In the lab, FeSe (P4/nmm) shows a formation enthalpy of -75.3 kJ/mol (298 K).
Task: estimate the MACE-MPA-0 (machine-learned potential) result for FeSe in P4/nmm (remark: doubtful: it includes the strain energy of another functional's geometry).
Answer: ΔE_f -0.26 eV atom⁻¹

Task: estimate the LDA result for ordered Sn0.5Si0.25Ge0.25O2 in Immm (remark: doubtful: it includes the strain energy of another functional's geometry).
Answer: ΔE_f -2.09 eV atom⁻¹

Q: What does PBE give for Co2NiRuSi8 in Pmm2?
A: The ΔE_f is -0.40 eV atom⁻¹.

Task: estimate the r²SCAN result for a 2D sheet of ordered SnPtSe3.5S0.5 (remark: doubtful: it includes the strain energy of another functional's geometry).
Answer: ΔE_f -0.44 eV atom⁻¹

Experiment gives NiSi (Pnma) a formation enthalpy of -20.6 kcal/mol, or -0.447 eV/atom (298 K).
Q: What does SevenNet-0 (machine-learned potential) give for MnP-type NiSi in Pnma?
A: The ΔE_f is -0.52 eV atom⁻¹.

Q: What does PBE give for BaCdOSe in Pm?
A: The ΔE_f is -1.53 eV atom⁻¹.

Task: estimate the PET-MAD-S 1.6 (machine-learned potential) result for ordered In0.5Al0.5N in P3m1.
Answer: ΔE_f -0.77 eV atom⁻¹

Q: What does PBE give for AuPt in P4/mmm (remark: doubtful: it includes the strain energy of another functional's geometry)?
A: The ΔE_f is 0.05 eV atom⁻¹.

Task: estimate the LDA result for a 2D sheet of Mo2O8Zr in P-3m1 (1-layer-thick film) (remark: doubtful: it includes the strain energy of another functional's geometry).
Answer: ΔE_f -2.59 eV atom⁻¹

Task: estimate the LDA result for NiSn2Zn in P-3m1 (remark: doubtful: it includes the strain energy of another functional's geometry).
Answer: ΔE_f -0.10 eV atom⁻¹

Q: What does LAK give for Al2GaInN6Sc2 in Cm (remark: doubtful: it includes the strain energy of another functional's geometry)?
A: The ΔE_f is -1.20 eV atom⁻¹.

Task: estimate the PBE result for ordered Mg0.5Zn0.5O in Ama2.
Answer: ΔE_f -2.03 eV atom⁻¹